First-principles data

| formula | space group | case | method | mean transverse normal strain [%] |
|---|---|---|---|---|
| rutile vanadium dioxide | - | -1.2% uniaxial strain along [001] | GGA-PBE | 0.355 |
| PbSiGe₂ | P3m1 | -0.75% uniaxial strain along [11-20] | GGA-PBEsol | 0.180 |
| CaNi2P2 | I4/mmm | +3.6% uniaxial strain along [001] | GGA-PBEsol | -0.962 |
| TiNbHf₂O₈ | P4̄2m | +0.8% uniaxial strain along [001] | GGA-PBE | -0.208 |
| Pt₃Fe | P4/mmm | +1.6% uniaxial strain along [001] | GGA-PBEsol | -0.582 |
| Ni₆CoMn | P4/mmm | -3% uniaxial strain along [001] | GGA-PBE | 1.170 |
| AuCuSn2 | P3m1 | -1% uniaxial strain along [0001] | r²SCAN | 0.279 |
| InCu₂ScO₄ | P3̄m1 | +1% uniaxial strain along [1-100] | GGA-PBE | -0.235 |
| akimotoite (magnesium metasilicate) | R3̄ | -1% uniaxial strain along [0001] | GGA-PBEsol | 0.139 |
| trimolybdenum phosphide (Mo₃P) | I4̄2m | -1.5% uniaxial strain along [001] | GGA-PBEsol | 0.478 |
| TiFe₂BaO₆ | R3 | +2% uniaxial strain along [0001] | r²SCAN | -0.422 |
| β-Cu2HgI4 | I-42m | -2.4% uniaxial strain along [110] | GGA-PBE | 0.643 |
| VTaN₂ | P6̄ | -1.5% uniaxial strain along [1-100] | GGA-PBE | 0.401 |
| LaAgOS | P3m1 | +3.6% uniaxial strain along [1-100] | GGA-PBEsol | -1.563 |
| Hf4ZrCN4 | R3m | +2.4% uniaxial strain along [1-100] | GGA-PBE | -0.623 |
| lanthanum yttrium oxide (LaYO₃) | P3m1 | -0.75% uniaxial strain along [1-100] | GGA-PBE | 0.375 |